Simulation summary

- Si6SnGe5 [No. 157]: r2SCANh (remark: doubtful: it includes the strain energy of another functional's geometry) energy of mixing from SiSn and SiGe in the P63mc structure 14.69 meV/atom
- PbSnI2Br2, 2D slab: HSEsol (remark: doubtful: it includes the strain energy of another functional's geometry) energy of mixing from PbSnBr4 and PbSnI4 as such sheets 6.159 meV/atom